Computed values

Crystal	Space group	Theory	Bulk modulus [GPa]
monoclinic lithium zirconium iridium telluride Li3Zr2Ir4Te12	Pm, monoclinic	r²SCAN+rVV10	48
monoclinic lithium gadolinium molybdenum oxide LiGdMo2O8	P2/c, monoclinic	r2SCAN	88
orthorhombic manganese aluminum carbide Mn3AlC	Cmcm, orthorhombic	r2SCAN	133
OsIr2	P-3m1	r²SCAN+rVV10	404
V4Os	P42/mmc	r2SCAN	245
Sm18Si4As17	R-3m	r2SCAN	78
tetragonal sodium lanthanum selenide NaLaSe2	I4_1/amd, tetragonal	r²SCAN+rVV10	44
rhombohedral Li6BaHf2Ti6O20	R-3, rhombohedral	r²SCAN+U	95
antiperovskite Sc3InN	Pm-3m	r2SCAN	113
tetragonal calcium cadmium hafnium sulfide CaCdHfS4	P4_122, tetragonal	r2SCAN	68
tetragonal Ta-Bi compound Ta4Bi	P4/nmm, tetragonal	r2SCAN	74
TiNiGe	Pnma	r2SCAN	172
cubic lanthanum iridium oxide La2Ir2O	Fd-3m, cubic	r2SCAN	150
monoclinic Hf3TeO8	P2_1/c, monoclinic	r2SCAN	88
monoclinic titanium sulfide Ti39S40	Cm, monoclinic	PBEsol	152
triclinic NaLiCa2Mn2V4(PO4)6	P1, triclinic	r²SCAN+U	107